Calculated properties

According to r2SCAN ΔSCF on r2SCAN+rVV10 geometries, an O atom (in C4H10AlO; bonded to C and Al; accepting 2 H bonds from O) of the adsorbed product of the step O-H* + AlMe2(OiPr) → O-AlMe(OiPr)* + CH4 on amorphous SiO2 surface with OH at an areal density of 4.1 nm⁻² (coverage 0.69 per nm²) (remark: not checked against measurements; one small patch, and a learned potential made the glass; the surface is metastable, as it has a lower form; the product may have lower forms) has an O 1s CLS vs. the central O of C–O–Al in gaseous Me2AlOiPr of 0.26 eV, an initial-state part of the O 1s shift (relative to O bonded to C and Al in gaseous AlMe2(OiPr)) of 1.02 eV and a final-state (screening) part of the O 1s shift (relative to O bonded to C and Al in gaseous AlMe2(OiPr)) of -0.76 eV.
At the PBEsol ΔSCF on HSE06 geometries level, an O atom (bonded to 2 Hf at 1.92 to 2.39 Å and 1 Y at 2.23 Å; bonded to the added Y; 0.8 Å into the monoclinic HfO2 from the interface) at Y on Hf's site (charge -1; 0.9 Å into the monoclinic HfO2 from the interface) in a stack of monoclinic HfO2(001) slab supported on non-crystalline SiO2 (remark: atoms' shifts narrowly missed their lab check; one small model of the interface) shows an EB(O 1s, with defect) − EB(O 1s, same atom without defect) of -0.44 eV, an initial-state O 1s binding energy shift relative to the same atom in the defect-free structure of -0.37 eV and a ΔEB^final(O 1s), screening term only, vs. the same atom without the defect of -0.07 eV.
According to HSE06 ΔSCF, an O atom (bonded to 2 Si at 1.64 Å with an angle of 154°; 3.8 Å from the defect's centre; 0.3 Å into the Si from the interface) at a Si dangling bond (backed by three Si, a model of the Pb1 centre) with added S (charge -1; at the interface) in a stack of SiO2 on Si(001) (remark: atoms' shifts narrowly missed their lab check; one small model of the interface; includes this model's interface dipole) has an O 1s BE shift (reference: mean peak position inside the amorphous SiO2, defect absent) of -1.84 eV.
At the r2SCAN ΔSCF on HSE06 geometries level, an O atom (bonded to 1 Ga at 1.88 Å and 3 Zn at 2.02 to 2.17 Å; 5.0 Å from the defect's centre; 5.8 Å into the amorphous InGaZn4O7 from the other interface) at an O vacancy (charge 0; 5.5 Å into the amorphous InGaZn4O7 from the interface) in a stack of amorphous HfO2 on amorphous InGaZn4O7 (remark: atoms' shifts narrowly missed their lab check; one small model of the interface) shows an EB(O 1s, with defect) − EB(O 1s, same atom without defect) of 0.25 eV.
At the r2SCAN ΔSCF on r2SCAN+rVV10 geometries level, an O atom (in Cl2MoO2; bonded to Mo) of reacted MoO2Cl2 (turned into Cl2FMoO2 (with F from the slab, on F and Sn)) on fluorinated (110) surface of rutile SnO2 with 4.7 terminal and 4.7 bridging F atoms per nm² (coverage 0.78 per nm²) (remark: not checked against measurements; other products may be lower) shows an O 1s binding energy shift relative to O bonded to Mo in gas-phase MoO2Cl2 of -0.53 eV, an initial-state term of ΔEB(O 1s) relative to O attached to Mo in MoO2Cl2 gas of 0.74 eV and an O 1s BE shift due to final-state effects, referenced to O bound to Mo in MoO2Cl2 vapor of -1.27 eV.
At the HSE06 ΔSCF on r2SCAN geometries level, an O atom (of a hydroxyl; neighbours In at 2.25 Å (which has 6 O), In at 2.29 Å (6 O), In at 2.30 Å (6 O); H at 0.983 Å; 0.98 Å from the defect) at interstitial H (charge +1; as a hydroxyl; nearest metals Zn at 2.4 Å, In at 2.5 Å, In at 2.6 Å, In at 2.7 Å and Zn at 2.8 Å) in a-In-Zn-O (cation ratio In:Zn = 2:1) (remark: a learned potential made the glass; without the cell's charged background, about 0.2 eV higher per unit of positive charge) shows an O 1s core-level shift (CLS) from the mean O binding energy in the pristine film of 1.76 eV.
According to PBEsol ΔSCF on HSE06 geometries, an O atom (bonded to 3 Hf at 2.12 to 2.34 Å; 3.5 Å from the defect's centre; 2.1 Å into the amorphous HfO2 from the interface) at an O vacancy (charge +2; 4.4 Å into the amorphous HfO2 from the interface) in a stack of amorphous HfO2 film on amorphous In3GaZn2O8 (remark: atoms' shifts narrowly missed their lab check; one small model of the interface; includes a wider rearrangement of the stack; atoms move off their sites; the defect has rebonded away from its first site) has an O 1s BE shift (reference: mean peak position inside the amorphous HfO2, defect absent) of 0.26 eV, an initial-state O 1s CLS vs. the mean line of the defect-free a-HfO2 interior of 0.51 eV and a final-state contribution to the O 1s core-level shift relative to the mean line inside defect-free amorphous HfO2 of -0.25 eV.
According to r2SCAN ΔSCF, the complex formed by B substituting for Be and an O monovacancy in alpha-beryllium monoxide (charge +1, atom: O with 1 B at 1.53 Å and 3 Be at 1.71 to 1.74 Å, 1.5 Å from the defect) (remark: such values missed their lab check) has a ΔBE(O 1s) vs. defect-free bulk of 1.21 eV, an initial-state O 1s binding-energy shift with respect to the pristine crystal of 1.56 eV and a ΔEB(O 1s) due to final-state effects (vs. the pristine host) of -0.35 eV.
At the HSE06 ΔSCF on r2SCAN geometries level, an O atom (neighbours Ga at 1.85 Å (which has 4 O), Zn at 1.93 Å (4 O), Zn at 1.98 Å (4 O); 2.48 Å from the defect) at an O vacancy holding one H (charge -1; as H on metal; the missing O was bonded to 2 In and 1 Ga; nearest metals In at 1.9 Å, Ga at 1.9 Å, In at 2.4 Å, Zn at 2.6 Å and Zn at 3.3 Å) in a-In–Ga–Zn–O with cation ratio In:Ga:Zn = 2:1:3 (remark: not checked against measurements; a learned potential made the glass; it may ionize in a larger cell; metals trap two of the electrons, and in HSE06 such forms are almost never as stable as charge +1; without the cell's charged background, about 0.2 eV higher per unit of positive charge) shows an O 1s core-level shift (CLS) from the mean O binding energy in the pristine film of -0.13 eV.
According to PBEsol ΔSCF on HSE06 geometries, an O atom (bonded to 1 Ga at 1.81 Å, 1 Al at 1.83 Å and 1 Mg at 1.94 Å; bonded to the added Mg; 0.3 Å into the amorphous Al2O3 from the interface) at a Ga dangling bond (backed by two As and one O) with Mg in place of the Ga (charge +2; 0.2 Å into the amorphous Al2O3 from the interface) in a stack of Al2O3 on Ga-terminated GaAs(001) (remark: atoms' shifts narrowly missed their lab check; one small model of the interface; includes a wider rearrangement of the stack; atoms move off their sites; the defect has rebonded away from its first site) has an EB(O 1s, with defect) − EB(O 1s, same atom without defect) of 0.83 eV, an initial-state O 1s binding energy shift relative to the same atom in the defect-free structure of 0.70 eV and a ΔEB^final(O 1s), screening term only, vs. the same atom without the defect of 0.13 eV.
According to r2SCAN ΔSCF on r2SCAN+rVV10 geometries, an O atom (bonded to C, and to Cu of the surface; accepting an H bond from O) of intact adsorbed hexafluoroacetylacetone (enol) on clean (100) surface of copper (coverage 0.99 per nm²) (remark: not checked against measurements) has a core-level O 1s binding-energy shift (relative to O bonded to C in gaseous Hhfac, after adding the adsorbate-free surface's work function) of -3.60 eV, an initial-state part of the O 1s shift (relative to O bonded to C in gaseous Hhfac, after adding the adsorbate-free surface's work function) of -0.85 eV and a final-state (screening) part of the O 1s shift (relative to O bonded to C in gaseous Hhfac, after adding the adsorbate-free surface's work function) of -2.75 eV.
According to r2SCAN ΔSCF, Co substituting for Ga in monoclinic gallium sesquioxide (charge 0, on the Ga site with 6 O at 1.94 to 2.07 Å, atom: O with 3 Ga at 1.87 to 2.08 Å and 1 Co at 1.93 Å, 1.9 Å from the defect) (remark: such values missed their lab check; the ground state's spin is unsure) has an O 1s XPS chemical shift vs. the equivalent site in the defect-free crystal of 0.04 eV, an O 1s core-level binding energy shift relative to the average over O sites in the perfect crystal of 0.14 eV, an initial-state term of ΔEB(O 1s) (defective minus perfect crystal, same site) of 0.25 eV and a final-state contribution to the O 1s core-level shift relative to the same site in the perfect crystal of -0.21 eV.
At the r2SCAN ΔSCF level, an O atom (neighbours Zn at 1.88 Å (which has 4 O), Zn at 1.99 Å (5 O), Zn at 2.03 Å (5 O), Zn at 2.13 Å (5 O)) in a-In-Zn-O (cation ratio In:Zn = 1:5) (defect-free, quenched sample 4) (remark: not checked against measurements; a learned potential made the glass) shows an O 1s core-level shift (CLS) from the mean O binding energy in the pristine film of -0.52 eV.
At the LAK ΔSCF on r2SCAN geometries level, an O atom (neighbours Zn at 2.00 Å (which has 4 O), Zn at 2.08 Å (6 O), In at 2.11 Å (5 O), In at 2.16 Å (5 O); 2.46 Å from the defect) at an O vacancy (charge +2; the missing O was bonded to 2 In and 1 Zn; nearest metals In at 2.3 Å, Zn at 2.6 Å, Zn at 2.8 Å, In at 2.9 Å and Zn at 3.2 Å) in a-In–Ga–Zn–O with cation ratio In:Ga:Zn = 2:1:2 (remark: not checked against measurements; a learned potential made the glass; without the cell's charged background, about 0.2 eV higher per unit of positive charge) shows an O 1s core-level shift (CLS) from the mean O binding energy in the pristine film of 0.21 eV.
At the HSE06 ΔSCF on r2SCAN geometries level, an O atom (of a hydroxyl; neighbours In at 2.19 Å (which has 6 O), In at 2.20 Å (4 O); H at 0.992 Å; 0.99 Å from the defect) at interstitial H (charge -1; as a hydroxyl; nearest metals In at 2.7 Å, In at 2.8 Å, In at 2.8 Å, In at 3.0 Å and In at 3.0 Å) in a-In–Ga–Zn–O with cation ratio In:Ga:Zn = 10:1:1 (remark: a learned potential made the glass; metals trap two of the electrons, and in HSE06 such forms are almost never as stable as charge +1; includes a lasting rearrangement of the glass; without the cell's charged background, about 0.2 eV higher per unit of positive charge) shows an O 1s core-level shift (CLS) from the mean O binding energy in the pristine film of 0.49 eV.
At the PBEsol ΔSCF on r2SCAN+rVV10 geometries level, an O atom (in C5CrO5; bonded to C; O-C 1.14 Å; one of 2 alike) of the adsorbed product of the step Cr(CO)6 → Cr(CO)5* + CO on hydroxyl-covered monoclinic HfO2(-111) with OH densities of 2.3 nm⁻² (terminal) and 2.3 nm⁻² (bridging) (coverage 0.76 per nm²) (remark: not checked against measurements; the product may have lower forms; less sure, as electrons probably drifted into a level that the hole pulls down) shows an O 1s binding energy shift relative to O bonded to C in gas-phase Cr(CO)6 of -1.12 eV.
According to r2SCAN ΔSCF, an O atom (neighbours Zn at 1.92 Å (which has 3 O), Zn at 1.99 Å (3 O), Zn at 2.01 Å (4 O), Zn at 2.09 Å (4 O); 2.86 Å from the defect) at an O vacancy holding one H (charge -1; as H on metal; the missing O was bonded to 1 Ga and 2 Zn; nearest metals Ga at 1.8 Å, Zn at 1.9 Å, Zn at 2.5 Å, Ga at 2.9 Å and Zn at 3.4 Å) in a-In–Ga–Zn–O with cation ratio In:Ga:Zn = 1:3:6 (remark: not checked against measurements; a learned potential made the glass; it may ionize in a larger cell; metals trap two of the electrons, and in HSE06 such forms are almost never as stable as charge +1; without the cell's charged background, about 0.2 eV higher per unit of positive charge) has an O 1s core-level shift (CLS) from the mean O binding energy in the pristine film of 0.01 eV.
According to r2SCAN ΔSCF, an O atom (of a hydroxyl; neighbours In at 2.05 Å (which has 6 O), In at 2.12 Å (6 O); H at 0.978 Å; 0.98 Å from the defect) at interstitial H (charge +1; as a hydroxyl; nearest metals Ga at 2.3 Å, In at 2.5 Å, Zn at 2.5 Å, In at 2.8 Å and In at 3.4 Å) in amorphous InGaZnO4 (a-InGaZnO4) (remark: a learned potential made the glass; includes a lasting rearrangement of the glass; without the cell's charged background, about 0.2 eV higher per unit of positive charge) has an O 1s core-level shift (CLS) from the mean O binding energy in the pristine film of 0.56 eV.
According to HSE06 ΔSCF on r2SCAN+rVV10 geometries, an O atom (in C4H10AlO; bonded to C and Al; accepting an H bond from O) of the adsorbed product of the step O-H* + AlMe2(OiPr) → O-AlMe(OiPr)* + CH4 on amorphous Ta2O5 surface with OH at an areal density of 4.7 nm⁻² (coverage 0.79 per nm²) (remark: not checked against measurements; one small patch, and a learned potential made the glass; the surface is metastable, as it has a lower form; the product may have lower forms) has an O 1s CLS vs. the central O of C–O–Al in gaseous Me2AlOiPr of -1.10 eV.
At the LAK ΔSCF on r2SCAN geometries level, an O atom (bonded to 1 Si at 1.61 Å and 2 Al at 1.83 to 1.97 Å; bonded to the added Si; 3.8 Å into the amorphous Al2O3 from the electrode's outer plane) at Si on Al's site (3.1 Å into the amorphous Al2O3 from the electrode's outer plane) in a stack of W(110)/a-Al2O3/W(110) MIM structure with 6.2 added oxygen atoms per nm² (remark: atoms' shifts narrowly missed their lab check; one small model of the interface; the stack has a lower, rebuilt form; includes a wider rearrangement of the stack; the shift's zero is unsure by a few tenths of an eV) shows an O 1s CLS vs. the mean BE 3–5.5 Å from the metal in defect-free a-Al2O3 of 0.83 eV.
At the r2SCAN ΔSCF level, an O atom (neighbours Ga at 1.83 Å (which has 4 O), In at 2.08 Å (5 O), In at 2.23 Å (6 O); 2.41 Å from the defect) at an O vacancy holding one H (charge -1; as H on metal; the missing O was bonded to 2 In and 2 Ga; nearest metals Ga at 1.7 Å, Ga at 1.9 Å, In at 2.9 Å, In at 3.4 Å and In at 3.4 Å) in a-In–Ga–Zn–O with cation ratio In:Ga:Zn = 3:2:1 (remark: not checked against measurements; a learned potential made the glass; it may ionize in a larger cell; metals trap two of the electrons, and in HSE06 such forms are almost never as stable as charge +1; includes a lasting rearrangement of the glass; without the cell's charged background, about 0.2 eV higher per unit of positive charge) shows an O 1s core-level shift (CLS) from the mean O binding energy in the pristine film of 0.47 eV.
At the r2SCAN ΔSCF level, an O atom (neighbours Ga at 1.91 Å (which has 4 O), Zn at 1.92 Å (4 O), Zn at 1.98 Å (4 O), Zn at 2.17 Å (4 O); 3.84 Å from the defect) at an O vacancy (charge 0; the missing O was bonded to 2 Ga and 1 Zn; nearest metals Ga at 1.5 Å, Ga at 1.7 Å, Ga at 3.5 Å, Ga at 3.6 Å and Zn at 3.6 Å) in a-Ga-Zn-O (cation ratio Ga:Zn = 1:1) (remark: not checked against measurements; a learned potential made the glass; includes a lasting rearrangement of the glass) shows an O 1s core-level shift (CLS) from the mean O binding energy in the pristine film of -0.22 eV.
At the r2SCAN ΔSCF level, an O atom (neighbours Ga at 1.86 Å (which has 4 O), Ga at 1.90 Å (4 O), Zn at 2.08 Å (5 O); 2.82 Å from the defect) at an O vacancy holding one H (charge +1; as H on metal; the missing O was bonded to 2 Ga and 1 Zn; nearest metals Ga at 1.8 Å, Zn at 2.0 Å, Ga at 2.8 Å, Zn at 3.3 Å and Ga at 3.5 Å) in a-In–Ga–Zn–O with cation ratio In:Ga:Zn = 1:3:2 (remark: not checked against measurements; a learned potential made the glass; includes a lasting rearrangement of the glass; without the cell's charged background, about 0.2 eV higher per unit of positive charge) shows an O 1s core-level shift (CLS) from the mean O binding energy in the pristine film of 0.05 eV.
According to PBEsol ΔSCF on r2SCAN+rVV10 geometries, an O atom (in C9H21O3Ti; bonded to C and Ti, and to Zn of the surface) of the adsorbed product of the step O-H* + Ti(OiPr)4 → O-Ti(OiPr)3* + iPrOH on hydroxylated wurtzite ZnO(0001) (5.6 bridging OH/nm²) (coverage 0.92 per nm²) (remark: not checked against measurements; the slab has an unscreened polarization field; the product may have lower forms) has an O 1s XPS binding-energy shift w.r.t. O bonded to C and Ti in gas-phase Ti[OCH(CH3)2]4 of -2.23 eV.